- Hg2GeSiAs4 (space group P1): BEEF-vdW (remark: doubtful: it includes the strain energy of another functional's geometry) E_form 0.2 eV atom⁻¹
- Ge6H12N3OP (space group R3m, rhombohedral): DFT-PBEsol (remark: doubtful: it includes the strain energy of another functional's geometry) E_form 0.0 eV atom⁻¹
- W2CoPt4Cu (space group P4/mmm, tetragonal): DFT-PBEsol E_form 0.0 eV atom⁻¹
- Ti4CrPt3 (space group P4/mmm, tetragonal): AM05 (remark: doubtful: it includes the strain energy of another functional's geometry) E_form -0.7 eV atom⁻¹